First-principles data

- substrate-free film of 6 cation layers cut parallel to (0001) from a wurtzite-type ZnO crystal (P63mc), OH⁻/H⁺ adsorbed on the positive/negative polar surface, 3 of each per 2×2 supercell of area 36 Å²: LDA on r²SCAN+rVV10 geometries (remark: not checked against measurements; unsure, as the film's gap is nearly or fully closed in r2SCAN+rVV10; includes the effect of the field from its faces' net charge; the bare film is only metastable) ΔE per surface charge pair added by H2O uptake, vs. the bare slab (negative if favorable) -1.370 eV
- vacuum-separated ZrO2 (011) slab containing 8 cation planes and constructed from the non-centrosymmetric orthorhombic structure (space group Pca2_1), polar axis ∥ c, 1×2 cell (76 Å²), F⁻ added on the (+) face and O→F substitution on the (−) face, 1 each per cell: PBEsol on r²SCAN+rVV10 geometries (remark: not checked against measurements; includes the effect of the field from its faces' net charge; the bare film is only metastable; it may have no barrier to the lower form; only metastable) ΔE per added surface charge pair vs. the bare slab (HF consumed, H2O released, ΔE < 0 is favorable) -4.214 eV
- a free-standing (0001) film of 6 cation layers cut from wurtzite (P63mc) AlN, 2×2 cell, with 3 × (F⁻ added on the positive face and H⁺ added on the negative face) per 33 Å² cell: r²SCAN+rVV10 (remark: not checked against measurements; the bare film is only metastable) ΔE per surface charge pair added by HF uptake, vs. the bare slab (negative if favorable) -5.505 eV
- a free-standing (011) film of 8 cation layers cut from polar orthorhombic (Pca21) Hf0.5Zr0.5O2, polar axis c, Hf and Zr in alternate planes, at +1.5% biaxial strain, with 1 × (OH⁻ added on the positive face and H⁺ added on the negative face) per 39 Å² cell: PBEsol on r²SCAN+rVV10 geometries (remark: not checked against measurements; the bare film is only metastable) ΔE per surface charge pair added by H2O uptake, vs. the bare slab (negative if favorable) -3.034 eV
- unsupported (111) nanosheet comprising 5 cationic layers of orthorhombic Pbcn-HfO2, indexed with a = 4.9 Å, b = 5.7 Å, c = 5.2 Å, 2 × (O → 2 F) per 48 Å² surface cell on each side: PBEsol on r²SCAN+rVV10 geometries (remark: not checked against measurements; the bare film is only metastable) reaction energy relative to the bare film per O replaced by 2 F, consuming HF and releasing H2O (negative if favorable) -2.327 eV